First-principles data

compound	space group	system	functional	remark	result
C11b CuHf2(110) slab	-	film 6.6 angstroms in thickness	PBE	doubtful: it includes the strain energy of another functional's geometry	specific surface energy 2.0 J/m²
BaCaSi4	P2/m	Rb substituting for Ba, 1 in 4	vdW-DF	-	N(E) within ~0.4 eV of EF 0.196 states/eV per atom
TiGeSi	F222	(110) surface, 8.5 Å film	PBEsol	-	N(E) within ~0.2 eV of EF 0.566 states/eV per atom
rhombohedral AlIn2O6Sc	R3	-	MACE-MPA-0+D3(BJ) (machine-learned potential)	-	transverse sound velocity vt of the polycrystalline aggregate 3.796 km s⁻¹; θD^el 561.0 K